Calculated properties

Task: estimate the r2SCAN result for cleavage on the (001) plane of ZrO2 (P42/nmc) (tetragonal structure, cut between atomic planes 0.56 Å apart, with O outermost on both sides).
Answer: surface broken bond density Db 30.8 per nm² and P-wave modulus perpendicular to the plane 298 GPa